Simulation summary

tetragonal MnPd₂Zn in I4/mmm by r2SCAN -> CIE L* 83, a* (CIELAB colour) 0.00, CIE b* 0.00, chroma (C*ab) 0.00
monoclinic Hf₂TaTe₆ in C2/m by r2SCAN+rVV10 -> g(EF) 0.38 per eV per atom